Computed values

We ran DFT (r2SCAN) on cubic perovskite SrNbO3 in Pm-3m (remark: doubtful: it includes the strain energy of another functional's geometry) and found that its formation energy is -3.01 eV/atom.

We ran DFT (PBEsol) on tetragonal CaMnO3 and found that its net magnetic moment is 0.00 μB/atom.